the transition state of the gas-phase protolysis Nb(NH2)Cl4 + NH3 → Nb(NH2)2Cl3 + HCl (singlet path) was studied in ωB97X-D3(BJ), where its Nb-Cl distance (breaking bond) equals 3.23 Å, its Nb-Cl Mayer bond order (breaking bond) equals 0.24, its H-N distance (breaking bond) equals 1.69 Å, its H-N Mayer bond order (breaking bond) equals 0.11, its Nb-N distance (forming bond) equals 2.05 Å and its Nb-N Mayer bond order (forming bond) equals 0.91.